Computed values

We ran r²SCAN on TlBeScS3 (Cmcm) and found that its hole effective mass along c is 0.49 m_e, its m_h* along b is 0.51 m_e and its m_h* (∥ a) is 1.2 m_e.
We ran r²SCAN+U+rVV10 on KCo2PdBr8 (P-1) and found that its effective hole mass 14° away from the [1−1−1] direction is 1.0 m_e, its effective mass of holes at 27° to the b-axis is 2.4 m_e and its effective hole mass 21° away from the [1−11] direction is 5.4 m_e.
When NbPCl10 (P-1) is calculated with r²SCAN+rVV10, the effective mass of holes at 6° to the b-axis is 2.6 m_e, the hole effective mass at 6° from the a* axis is 6.7 m_e and the out-of-plane hole effective mass (⊥ ab) is 21 m_e.
When Y(HF)(BF4)2F (P21/m) is calculated with r²SCAN, the m_h* along b is 2.1 m_e and the m_h* along [101] is 23 m_e.
When Li2CuHgF8 (C2/m) is calculated with r²SCAN, the m_h* along b is 0.84 m_e, the hole effective mass along c is 8.2 m_e and the effective mass of holes normal to the (100) plane is 30 m_e.
We ran r²SCAN+rVV10 on Pd2CrO6 (P-1) and found that its hole effective mass at 9° from the a* axis is 1.4 m_e, its effective hole mass 19° away from the [011] direction is 2.9 m_e and its effective hole mass 14° away from the [01−1] direction is 10 m_e.
When Mg2Al2Se5 (P-3m1) is calculated with r²SCAN+rVV10, the hole effective mass in the ab plane is 1.2 m_e.
We ran r²SCAN+rVV10 on Cs2GaBr5 (I4mm) and found that its hole effective mass in the ab plane is 1.5 m_e.
We ran r²SCAN+rVV10 on Cs2Ag2CdCl6 (R-3m) and found that its hole effective mass in the ab plane is 1.5 m_e and its hole effective mass along c is 22 m_e.
When BaPdThSe3 (Cmcm) is calculated with r²SCAN+rVV10, the m_h* (∥ a) is 0.59 m_e, the hole effective mass along c is 1.5 m_e and the m_h* along b is 41 m_e.
When ordered BeBr0.5Cl1.5 (Cm) is calculated with r²SCAN+rVV10, the effective mass of holes at 18° to the c-axis is 4.0 m_e, the m_h* along b is 5.1 m_e and the hole effective mass at 18° from the a* axis is 8.9 m_e.
When MnGaO3 (Cmcm) is calculated with r²SCAN+U, the m_h* along b is 2.9 m_e, the m_h* (∥ a) is 2.9 m_e and the hole effective mass along c is 26 m_e.
When K3ScSb2 (Ibam) is calculated with r²SCAN+rVV10, the hole effective mass along c is 0.45 m_e and the m_h* (∥ a) is 3.2 m_e.
We ran r²SCAN on TlPbVO5 (C2/c) and found that its hole mass 15° off the ab-plane normal is 1.1 m_e, its m_h* (15° from a) is 1.9 m_e and its m_h* along b is 20 m_e.
When AcCo2PaO6 (R-3) is calculated with r²SCAN+U, the hole effective mass in the ab plane is 3.1 m_e and the hole effective mass along c is 3.0 m_e.
We ran r²SCAN+rVV10 on Rb2SiTe2Se (C2/m) and found that its m_h* along b is 1.0 m_e, its hole mass 9° off the ab-plane normal is 1.7 m_e and its m_h* (9° from a) is 7.0 m_e.
We ran r²SCAN on Sm4GaSbS9 (Aea2) and found that its m_h* (∥ a) is 2.7 m_e, its m_h* along b is 3.1 m_e and its hole effective mass along c is 10 m_e.
We ran r²SCAN+rVV10 on CaNpBr6 (C2/m) and found that its m_h* along b is 15 m_e and its effective hole mass 9° away from the [101] direction is 17 m_e.
We ran r²SCAN+rVV10 on Rb2FeSe2 (Ibam) and found that its hole effective mass along c is 14 m_e and its m_h* (∥ a) is 39 m_e.
When NaNpS2 (I41/amd) is calculated with r²SCAN, the hole effective mass in the ab plane is 2.1 m_e and the hole effective mass along c is 2.0 m_e.
We ran r²SCAN on Ge3Ir2Te3 (R-3) and found that its hole effective mass in the ab plane is 0.15 m_e and its hole effective mass along c is 0.16 m_e.
When OsICl6 (C2/m) is calculated with r²SCAN+rVV10, the effective mass of holes at 11° to the c-axis is 1.1 m_e, the m_h* along b is 1.5 m_e and the hole effective mass at 11° from the a* axis is 1.7 m_e.
We ran r²SCAN+U on CuV6O15 (P1) and found that its m_h* (3° from a) is 18 m_e.
When FrMgInF6 (Imma) is calculated with r²SCAN, the m_h* (∥ a) is 5.3 m_e, the hole effective mass along c is 24 m_e and the m_h* along b is 26 m_e.